Simulation summary

| Formula | Symmetry | Case | Theory | Remark | Result |
|---|---|---|---|---|---|
| MgSnIn4S8 | R3m, rhombohedral | - | N12 | - | electronic density of states near the Fermi level (within about 0.4 eV) 0.171 states/eV per atom |
| Sc2RuPd | P4/mmm, tetragonal | - | GAM | - | electronic density of states near the Fermi level (within about 0.4 eV) 0.416 states/eV per atom |
| ScHfP2 | R-3m, rhombohedral | (11-20) surface plane, film 12.9 angstroms in thickness | PBEsol | - | calculated energy band gap 0.00 eV |
| Li2AlBS4 | I-4, tetragonal | point defect Be_B, 1 out of 8 | PBEsol | doubtful: the moment doesn't fit the electron count, so bands are partly filled on this k-mesh | total spin moment per cell 0.717 Bohr magnetons; maximum atom-resolved spin moment 0.044 Bohr magnetons |
| CdAs2 | I4122, tetragonal | point defect Au_Cd, 1 out of 8 | MACE-MPA-0 (machine-learned potential) | - | ΔE_sub 0.48 eV |
| MnFeCo2Ni4 | P4/mmm, tetragonal | point defect Ir_Co (next to 4 Mn and 8 Ni), 1 out of 8 | r2SCAN | doubtful: the cell isn't fully relaxed | ΔE_sub -0.25 eV |
| Mg5HfAu6 | P-1, triclinic | - | r2SCAN+rVV10 | - | electronic density of states near the Fermi level (within about 0.4 eV) 0.349 states/eV per atom |
| SrIrCuO5 | C2/c, monoclinic | point defect V_O⁰ (site 2 of 3), vs. pure elements, 32 atoms/cell | MACE-MPA-0 (machine-learned potential) | - | ΔEf 1.91 eV |
| Zr3MoRu2Si3 | Cm, monoclinic | point defect V_Zr⁰ (site 1 of 2), vs. pure elements, 27 atoms/cell | r2SCAN+D3(BJ) | - | ΔEf 5.23 eV |
| BaMg3 | Fm-3m, cubic | (110) surface plane, film 22.0 angstroms in thickness | N12-SX | - | electronic density of states near the Fermi level (within about 0.2 eV) 0.490 states/eV per atom |
| Pt3Pd3GeSi2 | P3, trigonal | point defect V_Pd⁰, supercell size: 27 atoms | BEEF-vdW | - | electronic density of states near the Fermi level (within about 0.4 eV) 0.235 states/eV per atom |
| HfSeTe | - | point defect V_Hf⁰ (next to 4 Se and 2 Te) in a sheet, supercell size: 27 atoms | r2SCAN+D3(BJ) | - | calculated largest energy gap near the Fermi level 0.816 eV; calculated E_LUMO − E_HOMO 0.816 eV |